Within r2SCAN+rVV10, C2H4 on O-terminated TiN(111), with a full O layer occupying the next N layer's sites (coverage 1.08 per nm², intact) (remark: an idealized termination) is found to have a nearest nonbonded approach of adsorbate C to surface Ti of 3.82 Å, a maximum change in C–C bond length upon adsorption of 0.001 Å and a maximum adsorption-induced C–H bond length change of 0.001 Å.